When AgCuIn2Te4 [I-42m] is calculated with rev-vdW-DF2, the calculated bandgap is 0.0 eV.

We ran DD-r2SCANH on Sr2CdSb2 [Cmc21] and found that its calculated minimum direct energy gap is 1.451 eV.